First-principles data

| Formula | Space group | System | Theory | Formation energy [eV per atom] |
|---|---|---|---|---|
| trigonal Zr2N2Te | P-3m1, trigonal | - | r2SCAN | -1.65 |
| LaMg2Zn4 | I4/mmm | - | r2SCAN | -0.26 |
| Zn31SnTe32 | P-43m | - | r2SCAN+rVV10 | -0.50 |
| orthorhombic Li2B5C2N3 | C2221, orthorhombic | - | r2SCAN | -0.85 |
| trigonal Zr12As13 | P-3m1, trigonal | - | r2SCAN | -1.25 |
| rhombohedral Zr3Ta8C7 | R-3m, rhombohedral | no spin | r2SCAN | -0.68 |
| Zr3PS4 | R-3m | - | r2SCAN | -1.72 |
| tetragonal Tl2CdGeTe4 | I-42m, tetragonal | - | r2SCAN+rVV10 | -0.33 |
| orthorhombic Hf2Zr4AgHg | Pmmm, orthorhombic | - | r2SCAN+rVV10 | -0.09 |
| orthorhombic Ti6Mo2N9 | Immm, orthorhombic | - | r2SCAN | -1.48 |
| triclinic KMo2O5 | P-1, triclinic | - | r2SCANh | -2.01 |
| monoclinic Y2Bi4S9 | C2/m, monoclinic | - | HSE06+D3 | -1.04 |
| hexagonal Ta5N6 | P63/mcm, hexagonal | - | r2SCAN | -1.31 |
| Cs8Mo3AsO16 | P-1 | no spin | r2SCAN+U | -2.08 |
| Mg4PoSe3 | P-3m1 | - | r2SCAN | -1.22 |
| BaSr2Mg2Cu2P4 | P-3 | - | HSE06 | -0.98 |